DFT results

## amorphous InGaZnO4 (a-InGaZnO4), O atom (bonded to 2 In and 2 Zn; to 1 In and 2 Zn without the defect; 2.72 Å from the defect) at interstitial H (charge -1; as a hydroxyl; nearest metals Zn at 2.1 Å, Ga at 2.4 Å, In at 2.5 Å, Zn at 2.6 Å and Zn at 2.7 Å)
r2SCAN results
remark: such values missed their lab check; a learned potential made the glass; metals trap two of the electrons, and in HSE06 such forms are almost never as stable as charge +1; includes a lasting rearrangement of the glass
¹⁷O quadrupole coupling constant (C_Q): 2.73 MHz
quadrupolar asymmetry: 0.50